Simulation summary

We ran r²SCAN+D4 on Al5InGa2Te4Se4 [#6] (remark: doubtful: it includes the strain energy of another functional's geometry) and found that its ΔE_mix vs. R3m In3GaTe2Se2 and R3m Al3GaTe2Se2 is -1.653 meV per atom.